Calculated properties

Q: What does MACE-MPA-0 (machine-learned potential) give for Pt7Ni (Fm-3m) (+2% biaxial strain in the (001) plane) (remark: without LO-TO splitting)?
A: The top zone-centre optical mode is 193 1/cm.

Task: estimate the HISS result for tetragonal CdY2Ag (P4/mmm) (+2.4% biaxial strain in the (001) plane, other dimensions held) (remark: without LO-TO splitting).
Answer: top zone-centre optical mode 146 1/cm